| compound | symmetry | functional | ΔH$_{f}$ [eV per atom] |
|---|---|---|---|
| NaGaGe$_{2}$O$_{6}$ clinopyroxene | - | DFT (r2SCAN) | -1.95 |
| Th$_{3}$Al$_{2}$C | #213 | DFT (r2SCAN) | -0.26 |
| cubic cesium sodium lanthanum bromide | - | DFT (PBEsol) | -1.85 |
| rock-salt manganese mononitride | #225 | DFT (r2SCAN) | -0.59 |
| Ba$_{2}$Pd$_{2}$Ge | #43 | DFT (r2SCAN) | -0.71 |
| LiPbCl$_{3}$ | #63 | DFT (PBEsol) | -1.47 |
| sodium trichloride | #62 | r2SCAN+rVV10 | -1.14 |
| Sc$_{2}$Zr$_{3}$S$_{7}$ | #12 | DFT (r2SCAN) | -1.97 |
| Lu$_{2}$BN | #63 | DFT (PBE) | -1.04 |
| TiCuBe$_{2}$ | #166 | DFT (r2SCAN) | -0.20 |
| Rb2HgBr2F2 | I4/mmm | r2SCAN+rVV10 | -1.95 |
| PbPtSe | #152 | DFT (r2SCAN) | -0.45 |
| BaYCuS$_{3}$ | #63 | hybrid DFT (HSE06) | -1.94 |
| AlPS4 | P-42m | optB86b-vdW | -0.57 |
| LuSi2 | P6/mmm | r2SCAN+rVV10 | -0.46 |
| Rb3In10 | I4/mmm | r2SCAN+rVV10 | -0.12 |
| Y$_{3}$Ir$_{3}$SiP$_{2}$ | #189 | DFT (r2SCAN) | -1.28 |
| K$_{2}$Cd$_{2}$SnP | #99 | DFT (r2SCAN) | -0.33 |
| Zr4CuP | I422 | DFT (r2SCAN) | -0.68 |
| NaSbSe$_{2}$ | #6 | DFT (r2SCAN) | -0.74 |
| LiGa$_{2}$ | #129 | DFT (r2SCAN) | -0.18 |
| CsRhSb | #129 | optB88-vdW | -0.43 |
| LuScAl$_{2}$O$_{6}$ | #26 | DFT (r2SCAN) | -3.58 |
| MgHgSe2 | I-42d | DFT (r2SCAN) | -0.85 |
| Cs$_{4}$(N$_{3}$)$_{3}$Br | #127 | DFT (r2SCAN) | -0.46 |
| ZrAlSb | #62 | DFT (PBEsol) | -0.53 |
| Cs$_{2}$TlSbI$_{6}$ | #148 | r2SCAN+rVV10 | -1.02 |
| ordered Hg$_{0.5}$Cd$_{0.5}$Te | #72 | r2SCAN+rVV10 | -0.30 |
| Ni4Be3Ge | P4/mmm | DFT (r2SCAN) | -0.31 |
| ordered Cs$_{0.6}$Na$_{0.4}$H | #139 | r2SCAN+rVV10 | -0.30 |
| Na$_{2}$ZnH$_{4}$ | #139 | r2SCAN+rVV10 | -0.16 |
| Li$_{2}$WO$_{3}$(TeO$_{3}$) | #143 | r2SCAN+rVV10 | -2.00 |